Calculated properties

| Crystal | Space group | Method | Result |
|---|---|---|---|
| triclinic C30H30CoN4O10 | P-1, no. 2 | r2SCAN+rVV10 | number of 2p electrons per nitrogen atom in filled states 2.5; centroid of the occupied N 2p PDOS (E_VBM = 0) -7.98 eV; number of 1s electrons per hydrogen atom in filled states 0.6; centroid of the occupied H 1s PDOS (E_VBM = 0) -6.36 eV; number of 3d electrons per cobalt atom in filled states 7.2; centroid of the occupied Co 3d PDOS (E_VBM = 0) -1.73 eV |
| Nb4WSi3 | I4/mcm | r2SCAN meta-GGA | hyperbolic spectral bandwidth Δ(ħω) 0.00 eV; mean interband ε″ (800–2500 nm) 41 |
| La5NiRe3O16 | P-1 | r2SCAN+U | number of 5d electrons per rhenium atom in filled states 4.3; centroid of the occupied Re 5d PDOS (E_VBM = 0) -5.45 eV; number of 2p electrons per oxygen atom in filled states 4.8; centroid of the occupied O 2p PDOS (E_VBM = 0) -4.56 eV |
| tetragonal CsTlPbBi2 | I-4m2, no. 119 | r2SCAN+rVV10 | wavelength at the reflectance minimum 520 nm; reflectance R(λ_dip) 45 % |
| rhombohedral BaNiCuGa | R3m, no. 160 | r2SCAN meta-GGA | reflectivity for light of wavelength 450 nm 49 %; reflectivity for light of wavelength 550 nm 55 %; reflectivity for light of wavelength 633 nm 56 %; reflectivity for light of wavelength 650 nm 55 % |
| monoclinic Sc4CCl5 | C2/m, no. 12 | r2SCAN meta-GGA | electric field gradient Vzz at C -0.56 ×10²¹ V/m²; EFG asymmetry (C) 0.30 |
| dolomite-type SrMg(CO3)2 | - | r2SCAN meta-GGA | ab-plane hole mass 4.7 m_e; m*h,∥c 46 m_e |
| orthorhombic BaCu2Ga3 | Cmcm, no. 63 | r2SCAN meta-GGA | bare intraband plasma frequency ħω_p 3.10 eV; minimum unscreened ħω_p over polarizations 2.01 eV; lowest plasmon frequency 12.07 eV; plasmonic figure of merit −ε′/ε″ at 633 nm 0.03; opaque-surface solar absorptance α_sol 41 %; T_lum (film thickness 10 nm) 18 % |